Calculated properties

## niobium boride NbB2 [#191], Fe_Nb defect
r2SCAN results
remark: not checked against measurements; the ideal crystal is unstable in this method
Fe impurity formation energy, referenced to bulk Fe and bulk Nb: 2.16 eV

## Be-doped polar orthorhombic ZrO2 (Pca2₁) with Be on 3.12% of cation sites and charge-compensating vacancies on 1.56% of O sites, uniform switching through the tetragonal structure, (111) film, ε_biax = 0%, one quasirandom Zr31BeO63 cell
LDA results
remark: not checked against measurements
energy barrier for polarization reversal: 19.1 meV per formula unit
energy difference between the reversed and initial states at fixed dopant positions: 3.7 meV per formula unit
ferroelectric polarization P_s along c, half of the total reversal 2P_s: 51.5 μC cm⁻²

## Mo((CH3)3CN)2(N(CH3)2)2 adsorbed on Mo(321) precovered with 5.4 Si per nm², 1.67 nm² surface supercell
rev-vdW-DF2 results
remark: this method missed its lab check on clean surfaces; an adsorbed state may be short-lived; the clean surface was searched harder than the layer
adsorption energy difference from the bare surface (positive if weaker): 1.72 eV

## molybdenite (MoS2) [#194], C_S–W_Mo center, 2H polytype, at the measured lattice, charge -1, Cs symmetry, local vibrational mode: the 2nd highest of 3
RPBE results
harmonic wavenumber: 577 1/cm

## cubic GaAs, C_As–V_Ga center, total spin moment of 2 μB in the -2 charge state and 1 μB in the -3 charge state
r2SCAN results
remark: the pair isn't bound at some charges; such energies were too low in their lab check
E_em for electron capture at q = -2 (vertical, if radiative): 0.32 eV
E_abs for electron photoemission to the conduction band from q = -3 (vertical): 0.52 eV
vertical emission energy for radiative capture of a hole by the defect in charge state -3: 0.44 eV
E_abs for hole photoemission to the valence band from q = -2 (vertical): 0.64 eV

## VN [P-6m2], In migration by the vacancy mechanism, on V's site, paired with a vacancy of V
optB86b-vdW on r²SCAN geometries results
remark: not checked against measurements; a structure wasn't relaxed in its final electronic state
impurity–vacancy binding energy (positive if attractive): 0.70 eV

## gas-phase SiH2Cl2 oxidative addition to Rh(Me-amd)(CO)2 (product Rh(Me-amd)(SiH2Cl)Cl(CO)2), Me-amd: N,N'-dimethylacetamidinate
r²SCAN-D4//ωB97X-D3(BJ) results
remark: the same calculation in ωB97M-V missed its lab check on transition metals' reaction enthalpies; the path may end in a higher isomer of the product
enthalpy change of the reaction at 298 K: -4.9 kJ/mol

## the aqueous cleavage of the Sc-O bond of Sc(OH)2(H2O)-OSi(OH)3 (a cluster model of a silicate of Sc) by HCl, 3 further explicit waters, etchant at 1 mol/L, its parts already together, a path on which the metal first binds the new group
LC-ωPBE-D3(BJ)/SMD//B3LYP-D4 results
remark: this method missed its lab check; the metal has fewer neighbors than in many solids, so may react far more easily than its film; the metal may hold too few waters; ωB97M-V's barriers on metals are below measured ones; forms with a further bridge, which can be much lower, were left out
activation free energy at 25 °C (largest rise from the reactants or any earlier minimum): 53.5 kJ/mol
decadic logarithm of the Eyring–Polanyi rate per bond in s⁻¹ at 25 °C with the pre-formed etchant complex at 1 mol dm⁻³: 3.4

## (0001) face of wurtzite-structure ZnO after hydroxylation, carrying 5.6 OH bridges per nm², surface Zn atom (bonded to 3 O, and to O of the adsorbate; 1.1 Å below the adsorbate-free surface's top heavy atom; one of 2 alike) beside the adsorbed product of the step OH* + AcOH → OAc* + H2O, coverage = 0.92/nm2
PBEsol ΔSCF on r²SCAN+rVV10 geometries results
remark: the slab has an unscreened polarization field; the slab's own field lowers the top's lines by roughly 0.2 eV against the substrate's; its calibration, in a metal, may not carry over; the product may have lower forms
Zn 2p3/2 binding energy (referenced to the vacuum level of the adsorbate-free surface, calibrated to one measured line): 1024.30 eV

## monoclinic HfO2 [P21/c], S on O's site next to Sr on Hf's site, charge +1, spin 1/2, on the O site with 3 Hf at a mean 2.08 Å, about C1 symmetry, nucleus: O with 3 Hf at 2.04 to 2.13 Å, 2.55 Å from the atom with the most spin
HSE06 results
remark: this charge is never the stable one
PAW-sphere p spin population of the atom: 0.044 electrons

## AlN(10-10), with one F on each top Al and one H on each top N, recoil ejection of Al from the surface, kick along the outward normal to the Al atom, which has 4 Al-N bonds to the surface and lies 2.45 Å below the highest atom, 0.93 nm² cell at 0 K, one trajectory after a recoil of 23.61 eV
r²SCAN molecular dynamics results
aluminum height increase Δh at 4.21 fs: 0.54 Å
aluminum height increase Δh at 8.71 fs: 1.07 Å
aluminum height increase Δh at 12.7 fs: 1.52 Å
aluminum height increase Δh at 17.81 fs: 2.05 Å
aluminum height increase Δh at 23.41 fs: 2.57 Å
aluminum height increase Δh at 28.55 fs: 3.01 Å

## clean In0.5Ga0.5As(110) surface, etch step *Ga + *AsH2 + HF(g) → *Ga-F + AsH3(g) (HF turning AsH2 into AsH3, with its F going to Ga; once the site has reacted with 2 HF), 1.46 nm² supercell
r²SCAN+rVV10 results
remark: the alloy is an ordered stand-in
outward surface dipole change per cell from before to after the step, with any gas-phase product removed: -0.32 e Å

## wurtzite GaN [#186], Be_Ga–P_N center, charge 0, Cs symmetry, local vibrational mode: the 2nd highest of 6, mostly of atoms other than the defect's Be, in a phonon gap
HSE06 at r²SCAN's lattice results
remark: its lab check passed, but had no case like this
harmonic wavenumber: 448 1/cm

## diffusion of the interstitial O along the coincidence interface of Si-terminated NiSi2(111) with Ti-terminated TiN(111), 7:12 coincidence cell, rotation angle 10.9°, TiN strained by -2.8% and -2.8%
r2SCAN results
remark: this method missed its lab check; an idealized interface
migration energy along [-101]: 1.30 eV
migration energy along [1-21]: 1.30 eV
lowest activation energy for migration along the boundary minus that in the bulk: 0.34 eV
migration barrier in the easiest direction minus the bulk's, plus the segregation energy: -1.67 eV

## amorphous ternary oxide containing gallium and zinc in a mole ratio of 1 to 5, O atom (bonded to 3 Zn; 2.91 Å from the defect) at an O vacancy holding one H (charge -1; as H on metal; the missing O was bonded to 4 Zn; nearest metals Zn at 1.6 Å, Zn at 1.8 Å, Zn at 1.8 Å, Zn at 2.5 Å and Zn at 3.4 Å)
r2SCAN results
remark: such values missed their lab check; a learned potential made the glass; metals trap two of the electrons, and in HSE06 such forms are almost never as stable as charge +1
C_Q(¹⁷O): 4.67 MHz
quadrupolar asymmetry: 0.42

## amorphous oxide with a metal composition of In:Ga:Zn = 3:1:1, O atom (neighbours In at 2.04 Å (which has 4 O), In at 2.12 Å (5 O), In at 2.15 Å (5 O); 2.58 Å from the defect) at an O vacancy (charge +2; the missing O was bonded to 3 In; nearest metals In at 2.4 Å, In at 2.5 Å, In at 3.0 Å, Zn at 3.1 Å and In at 3.2 Å)
HSE06 on r²SCAN geometries results
remark: such values missed their lab check; a learned potential made the glass
C_Q(¹⁷O): 5.78 MHz
quadrupolar asymmetry: 0.10

## amorphous oxide with a metal composition of In:Ga:Zn = 2:1:2, O atom (of a hydroxyl; neighbours Zn at 2.06 Å (which has 4 O), In at 2.17 Å (6 O), In at 2.36 Å (4 O); H at 0.993 Å; 0.99 Å from the defect) at interstitial H (charge -1; as a hydroxyl; nearest metals In at 2.6 Å, Zn at 2.6 Å, Zn at 2.6 Å, In at 2.7 Å and In at 2.8 Å)
HSE06 ΔSCF on r²SCAN geometries results
remark: a learned potential made the glass; it may ionize in a larger cell; metals trap two of the electrons, and in HSE06 such forms are almost never as stable as charge +1; without the cell's charged background, about 0.2 eV higher per unit of positive charge
O 1s core-level binding energy shift relative to the O average in the defect-free film: 0.82 eV

## bilayer of PtSSe (Se-Pt-S from the bottom) on PtSSe (S-Pt-Se from the bottom) in AbC BcA stacking, stacking listed bottom to top, anions in uppercase
LDA results
remark: not checked against measurements
energy of the valence band top measured from the vacuum level above: -6.192 eV
E_CBM w.r.t. the vacuum above the top surface: -5.284 eV

## PtAl [P213], free-standing 0.73 nm thick (100) film, 6 atomic layers, both faces Al/Pt-terminated and cut 0.92 Å above the next Al/Pt layer, with 4.2 Cl atoms/nm² adsorbed in an ordered layer on the top face, 300 K, current along the more conductive in-plane <100> axis
r2SCAN results
remark: not checked against measurements
Sharvin conductance per unit width: 3.58 G₀/nm
area-specific ballistic conductance G_bal/A: 0.379 ×10¹⁵ S/m²
ballistic G/A as a fraction of the bulk value: 1.87
relative conductivity σ/σ_bulk (constant-τ approximation, same τ for both): 1.71
ballistic conductance relative to the clean film along the same crystal direction: 0.814

## N-covered Rh(100) at a coverage of 10.5 N atoms/nm², starting from the clean surface, surface unit cell of 1.15 nm²
r²SCAN+rVV10 results
remark: a rebuilt layer, which a real surface needn't reach; its electronic state is in doubt; r2SCAN+rVV10's magnetism here may be an artefact
q_Rh from Bader analysis before modification, averaged over surface Rh that will bond to 2 added N: -0.04 e
post-modification mean Bader charge of surface Rh bound to 2 added N: 0.44 e
average initial length of the Rh–Rh back bonds left unbroken by the modification, for surface Rh atoms that bond to 2 added N: 2.653 Å
⟨d(Rh–Rh)⟩ of the intact back bonds after modification for surface Rh bonded to 2 of the added N atoms: 2.815 Å

## diamond cubic Si, Be_Si defect, charge -1, spin 1/2, about Cs symmetry, nucleus: Si with 4 Si at 2.36 to 2.37 Å, 2.36 Å from the atom with the most spin, mean of 2 alike
DD-PBE0 on HSE06 geometries results
remark: probably depends on the cell's size
spin-up minus spin-down electron count in the atom's Voronoi cell: 0.019 electrons

## reaction SiH2I2* → SiH2I* + I* on Si-terminated IrSi(011) (axes b < a < c) precovered with 5.1 F per nm², 1.57 nm² surface supercell
rev-vdW-DF2 results
remark: this method missed its lab check on clean surfaces' barriers; the clean surface's value is doubtful
ΔE_a,app (covered − clean), with gas-phase reference states: 0.16 eV

## O vacancy in amorphous In–La–O with a cation ratio In:La of 5:1, site-averaged, Fermi level at the conduction band minimum (n-type limit), ½O2 reference
DD-PBE0 results
remark: a learned potential made the glass; not checked against measurements
defect formation energy, q = +2: 3.48 eV

## N on O's site near the interface of Al2O3 on GaN(0001), 4.7 Å into the amorphous Al2O3 from interface 1, the Ga face, (0001), of GaN against Al2O3, at a site bonded to 3 Al
HSE06 results
remark: one site in one model; this method missed its lab check
ε(0/-1) − E_VBM, GaN: 1.04 eV
E_c − E(0/-1), GaN: 2.17 eV
(0/-1) charge transition level above the VBM of amorphous Al2O3: 1.96 eV
energy from the 0/-1 transition level up to the amorphous Al2O3 CBM: 3.48 eV